adsorbed NH3 on CH3-terminated amorphous SiO2, with 4.1 CH3 per nm² bonded to surface Si, coverage 0.69 × 10¹⁴ cm⁻², molecular state by HSE06-D3//r2SCAN+rVV10 (remark: not checked against measurements; one small patch, and a learned potential made the glass) -> E_slab+ads − E_slab − E_ads,free -0.40 eV